First-principles data

compound  symmetry  case  method  remark  result
CaCo2F6  P-31m  (11-20) surface, ending in 2 F over F, from the bulk band edges  r2SCAN+U  -  EA 3.2 eV
Si  -  Bi substitutional, under the most favorable growth conditions for the defect  r2SCAN with HSE06 band edges  further charges may be stable  E_form (EF at midgap) 1.48 eV